Calculated properties

Au6Ag2Zn3 (100) surface (#12), slab thickness = 9.2 Å | optB88-vdW | workfunction: 4.93 eV
ZrPtPdIn (F-43m), (110) surface, 4.6 Å film | DFT (PBEsol) | workfunction: 4.19 eV
V2GaC (R-3m), (11-20) surface, 5.8 Å film | DFT (PBEsol) | workfunction: 3.97 eV
CaPt2Ga2 (100) surface (#129), slab thickness = 6.1 Å | hybrid DFT (HSE06) | workfunction: 3.83 eV
Au3Sb2 (P-3m1), (0001) surface, 8.2 Å film | hybrid DFT (HSE06) (remark: doubtful) | workfunction: 4.11 eV
MgZnIn, slab model of the (11-20) surface, t ≈ 9 Å, outermost In atoms replaced with Al | WC | workfunction: 3.74 eV
MgY2Au (110) surface (#123), slab thickness = 12.9 Å | DFT (r2SCAN) | workfunction: 3.57 eV
CaAu3Zn3, slab model of the (0001) surface, ≈10-Å-thick layer, indices in the ordered crystal's lattice basis | DFT (r2SCAN) | workfunction: 3.36 eV
NiSiSe, slab model of the (100) surface, t ≈ 8 Å, outermost Se atoms replaced with Te | DFT (PBEsol) (remark: doubtful) | workfunction: 4.56 eV
Co4ZnGa3 (11-20) surface (#166), slab thickness = 8.0 Å | hybrid DFT (HSE06) (remark: doubtful: the cells may be in different spin or electronic states, so their differences needn't come from the stated change) | workfunction: 4.65 eV
Ca2Ag (100) surface (#139), slab thickness = 5.5 Å | hybrid DFT (HSE06) | workfunction: 3.16 eV
Sc2GaSn3 (I41/amd), (001) surface, 15.1 Å film | hybrid DFT (HSE06) | workfunction: 4.09 eV
Hf4VGa3 (100) surface (#140), slab thickness = 10.4 Å | hybrid DFT (HSE06) | workfunction: 3.94 eV
MnAl (manganese aluminum) (#221), (110) surface plane, slab thickness = 6.2 Å | mBEEF | workfunction: 4.71 eV
Pt3Au2Cu4 (100) surface (#12), slab thickness = 4.0 Å | DFT (PBEsol) | workfunction: 4.97 eV
Sc3NiAl3Si2, slab model of the (10-10) surface, film thickness ~11 Å, plane indexed on the ordered lattice, Ti replacing the outermost Sc atoms | hybrid DFT (HSE06) | workfunction: 3.83 eV
HfTi2C2 (11-20) surface (#166), slab thickness = 9.4 Å | r2SCAN+SOC | workfunction: 3.22 eV
Co4Cu (10-11) surface (#166), slab thickness = 8.5 Å | DFT (r2SCAN) | workfunction: 4.48 eV
HfTiCu, slab model of the (110) surface, t ≈ 11 Å, outermost Cu atoms replaced with Au | DFT (PBEsol) | workfunction: 4.17 eV
Nb5Al (010) surface (#65), slab thickness = 6.8 Å | hybrid DFT (HSE06) | workfunction: 4.87 eV
BaIr2As2 (I4/mmm), (100) surface, 8.1 Å film | HSEsol | workfunction: 3.68 eV
SrAgVTe3 (100) surface (#11), slab thickness = 7.6 Å | DFT (PBEsol) | workfunction: 4.27 eV
GdPtSi, slab model of the (110) surface, ~7 Å thick | DFT (PBEsol) | workfunction: 3.86 eV
Hf5C4N, slab model of the (100) surface, ~11 Å slab cut parallel to {310} of the cubic parent structure, with B occupying the outermost C sites | DFT (r2SCAN) | workfunction: 4.08 eV
Y5Ir4Ni (110) surface (#123), slab thickness = 9.4 Å | DFT (PBEsol) | workfunction: 3.58 eV
CdSn4Te5 (100) surface (#87), slab thickness = 4.9 Å | hybrid DFT (HSE06) | workfunction: 4.25 eV
Ir2NiCu2Al5 (010) surface (#38), slab thickness = 4.2 Å | HISS | workfunction: 4.88 eV
HfNb2Se6, Ta_{Nb} center in a sheet, substitution level 1/6 | DFT (PBEsol) (remark: doubtful: the cells may differ in a second way, such as a distortion that only some of them made, so their differences needn't come from the stated change) | workfunction: 5.26 eV
Sc2SnN, (11-20) film, about 10 Å thick (on the ordered crystal's own axes), with Lu for the outermost Sc | hybrid DFT (HSE06) | workfunction: 3.00 eV
Ti2RhSi2 (100) surface (#127), slab thickness = 12.2 Å | r2SCAN+SOC | workfunction: 4.15 eV
V2W (10-10) surface (#194), slab thickness = 8.5 Å | DFT (PBEsol) | workfunction: 4.56 eV
CaRuBN (100) surface (#129), slab thickness = 3.6 Å | hybrid DFT (HSE06) | workfunction: 2.81 eV